First-principles data

crystal  case  theory  remark  avg. bond length (stretching bonds) [angstrom]
α-cristobalite SiO2(101) with a single-silanol density of 4.9 nm⁻²  band of the Si-O stretch of OH bonded to Ga and Si (one mode per cell) at the reacting site after the step O-H* + GaMe3 → O-GaMe2* + CH4, 1.6 nm² per periodic cell  rev-vdW-DF2  the product may have lower forms  1.674